Computed values

[GGA-PBEsol] HfZrTa2Se8, sheet (remark: doubtful: it includes the strain energy of another functional's geometry): mixing energy relative to isostructural HfTaSe4 and ZrTaSe4 sheets = 0.044 meV per atom